| compound | space group | system | functional | remark | result |
|---|---|---|---|---|---|
| cubic Ni6BSn2 | Fm-3m, cubic | - | optB86b-vdW | - | near-Fermi-level density of states (DOS, window half-width ≈ 0.4 eV) 0.585 states/eV per atom |
| rhombohedral NbCo2Ni(0001) slab | R-3m, rhombohedral | t_film = 6.2 Å | PBEsol | - | magnetic moment 0.34 μ_B/atom |
| tetragonal Ga4AlP4As | I-4m2, tetragonal | - | mBEEF | - | effective mass of electrons 0.37 m_e |
| monoclinic Pt2Ag3 | P2/m, monoclinic | neutral C_i, Ag-rich limit, 40-atom supercell | SOGGA | doubtful: it includes the strain energy of another functional's geometry | formation energy E_f 0.96 eV |
| Zr3Zn3N | Fd-3m | Si substituting for Zn (12-fold site), 1 in 12 | r²SCAN+D3(BJ)-ATM | - | near-Fermi-level density of states (DOS, window half-width ≈ 0.4 eV) 0.576 states/eV per atom |
| Mo2CuAl9 | P312 | neutral Al vacancy (site 3 of 4), 36-atom cell | r²SCAN | - | near-Fermi-level density of states (DOS, window half-width ≈ 0.4 eV) 0.493 states/eV per atom |
| MgHg2Zn2Te5 | R3m | (11-20) surface, 6.7 Å film | AM05 | - | ionization potential (IP) 5.17 eV |
| Sc12TiCu13O26 | R-3 | - | r²SCAN0 | doubtful | theoretical largest Eg near the Fermi energy 3.574 eV |
| trigonal W2V2S7Se | P3m1, trigonal | neutral Va_V (next to 6 S), 36 atoms per supercell | r²SCAN+D3(BJ) | - | average nearest-neighbor outward relaxation at the defect site 0.388 angstrom; greatest distance moved by any host atom 1.011 angstrom |
| trigonal LaAlPbGe | P3m1, trigonal | - | SevenNet-0 (machine-learned potential) | - | vt (polycrystal) 0.939 km s⁻¹; Debye temperature from elastic constants 105.8 K |
| K2IrCl2Br4 | C2/m | (001) surface, 11.7 Å film | WC | - | magnetic moment 0.11 μ_B/atom |
| tetragonal SrScPt2In | I-4m2, tetragonal | W_Sc, 1 in every 5 substituted | r²SCAN | - | near-Fermi-level density of states (DOS, window half-width ≈ 0.4 eV) 0.636 states/eV per atom |
| rhombohedral Sr4PbO6 | R-3c, rhombohedral | - | PBEsol | - | volume per atom 15.8 Å3/atom |
| CsCl-type TiRu | - | Y_Ru, 1 in every 16 substituted | r²SCAN | - | substitution energy 4.57 eV |
| monoclinic Rh3Co2Al5 | P2/m, monoclinic | - | r²SCAN | - | volume per atom 12.5 Å3/atom |
| RuIr8 | - | (110) film, about 12 Å thick ({100} on the underlying cubic axes) | PBEsol | - | a-axis lattice constant 3.822 angstrom; cell length b 11.47 angstrom; nearest-neighbor distance averaged over all atoms 2.642 angstrom; z_max − z_min of the atomic positions 9.374 angstrom |
| Sr2Ag2Ge | C2/c | - | r²SCAN | - | min. internuclear distance 2.820 angstrom |
| monoclinic CsZnI3(110) slab | C2/m, monoclinic | t_film = 8.2 Å | HSE06 | - | surface energy σ 0.06 J/m² |
| orthorhombic GeO2(001) slab | Pnma, orthorhombic | t_film = 12.2 Å | HSE06 | - | ionization potential (IP) 8.35 eV |
| LaCoPdP2 | - | (110)-cut slab, film thickness ca. 8 Å, Miller indices {100} in the underlying tetragonal lattice, Ru substitution at the outermost Co positions | optB88-vdW | - | near-Fermi-level density of states (DOS, window half-width ≈ 0.2 eV) 0.687 states/eV per atom |
| hexagonal TaNiSi(10-10) slab | P-62m, hexagonal | t_film = 15.9 Å | HSE06 | doubtful: it includes the strain energy of another functional's geometry | surface energy σ 2.96 J/m² |
| LaSnBi2 | P4/mmm | neutral Bi-on-Sn antisite, 32-atom cell, from the pure elements | r²SCAN | - | formation energy E_f -0.14 eV |
| CaMnSb2 | P4/nmm | (101) surface, 7.9 Å film | r²SCAN | not the ground state | magnetic moment 0.81 μ_B/atom |
| orthorhombic MgAuAg3 | Cmcm, orthorhombic | - | MACE-MPA-0 (machine-learned potential) | - | volume per atom 18.0 Å3/atom |